crystal, symmetry, system, functional, remark, result, measured
monoclinic InGaAs2(100) surface, "C2, monoclinic", thickness t = 14.8 Å, PBE, -, ionization potential (IP) 4.9 eV, -
monoclinic Fe2PtPdNi8, "Pm, monoclinic", -, PBE, -, average nearest-neighbor distance around Fe (CN = 12) 2.540 Å, -
rhombohedral Li2MgC2O6, "R-3, rhombohedral", -, PBE, -, volume per atom 10 Å3/atom, -
TaNbC, P3m1, "neutral Nb vacancy, 27-atom cell, from the pure elements", PBEsol, -, ΔE_f 5.4 eV, -
CoSb3, Im-3, -, PBE0, -, calculated max. energy gap near E_F 1.384 eV; calculated occupied-unoccupied gap 1.384 eV, band gap 0.23 eV (skutterudite)
rock-salt YBi(001) surface, "Fm-3m, cubic", thickness t = 12.7 Å, WC, doubtful: it includes the strain energy of another functional's geometry, surface energy γ 0.6 J/m², -
tetragonal Ba2CaPbO, "P4/mmm, tetragonal", -, PW91, -, average DOS within approximately ±0.4 eV of the Fermi level 0.254 states/eV per atom, -
hexagonal K3P(0001) surface, "P6_3/mmc, hexagonal", thickness t = 20.3 Å, PBEsol, doubtful: it includes the strain energy of another functional's geometry, surface energy γ 0.2 J/m², -